First-principles data

hexagonal NbRhIn in P6<sub>3</sub>/mmc by r2SCAN meta-GGA => formation enthalpy -0.39 eV atom⁻¹
tetragonal Ti<sub>2</sub>V<sub>2</sub>GeSi in P4mm by r2SCAN meta-GGA => formation enthalpy -0.68 eV atom⁻¹
CsPb2BiBr8 in P2/m by r²SCAN+rVV10 => formation enthalpy -1.08 eV atom⁻¹
tetragonal TiV<sub>5</sub>Mo<sub>4</sub> in P4/mmm by r2SCAN meta-GGA => formation enthalpy -0.08 eV atom⁻¹
monoclinic Tl<sub>3</sub>Y<sub>2</sub>AcSe<sub>6</sub> in C2/m by r²SCAN+rVV10 => formation enthalpy -1.61 eV atom⁻¹
hexagonal MgAuIn in P-62m by r2SCAN meta-GGA => formation enthalpy -0.42 eV atom⁻¹
monoclinic cerium(III) carbodiimide in C2/m by r2SCAN meta-GGA => formation enthalpy -0.85 eV atom⁻¹
monoclinic AgRe<sub>4</sub>O<sub>8</sub>F<sub>13</sub> in C2 by r²SCAN+rVV10 => formation enthalpy -2.10 eV atom⁻¹